DFT results

r2SCAN+rVV10 run on Pb3SI3Br (P21/m) finished: b-axis hole mass m_h,b = 0.95 m_0, m* of holes at 4° from the normal to (100) = 1.1 m_0, hole effective mass at 4° from the c axis = 3.4 m_0
r2SCAN shifted to the HSE06 gap run on Be₃P₂ (beryllium phosphide) (P4₂/nmc) finished: refractive index n (λ → ∞) = 3.01, electronic contribution to the dielectric constant = 9.03, real part of the complex refractive index at 589 nm = 3.29, long-wavelength birefringence = 0.020, Δn(589 nm) = 0.048, direct absorption onset at α = 1 μm⁻¹ = 2.57 eV
r2SCAN + SOC run on K3AlAs2 (P-1) finished: SOC-induced valence-band spin splitting = 0.00 meV, linear spin-splitting coefficient for holes = 0.00 eV Å, spin splitting Δ_CB = 0.00 meV, conduction band spin splitting parameter α_c = 0.00 eV Å
r2SCAN meta-GGA run on Ba₆Rh₅O₁₅ (R32) finished: stiffness coefficient c11 = 138 GPa, stiffness coefficient c12 = 56.7 GPa, stiffness coefficient c13 = 60.0 GPa, stiffness coefficient c33 = 231 GPa, stiffness coefficient c44 = 39.9 GPa, stiffness coefficient c14 = -1.9 GPa